Calculated properties

We ran MACE-MPA-0+D3(BJ) (machine-learned potential) on Ga7AlSe5S3 (space group P3m1) (at 3 GPa) and found that its volume is 21.8 Å³ per atom.

When MgSc2Rh (space group P4/mmm) is calculated with r2SCAN, the volume is 20.0 Å³ per atom.

We ran PBEsol on RbCl<sub>2</sub> (space group I4/mmm, No. 139) and found that its volume is 34.1 Å³ per atom.

We ran r2SCAN on Ni<sub>2</sub>PdSi<sub>2</sub> (space group I4/mmm, No. 139) and found that its volume is 13.0 Å³ per atom.